Computed values

formula; system; theory; remark; infrared intensity (per cell, summed over both in-plane directions) [km/mol]
hydroxylated (101) face of α-cristobalite SiO2 with 4.9 OH nm⁻² present as single silanols; band of the O-H stretch of OH bonded to Si (one mode per cell) at the reacting site before the step Sn-O-H* + HfCl4 → Sn-O-HfCl3* + HCl (earlier: SnCl4 binds at O-H and loses Cl as HCl, then H2O replaces the grafted group's Cl with OH, releasing HCl (three times)), lateral cell size 1.6 nm²; PBEsol; "not checked against measurements; rough, from few k-points"; 170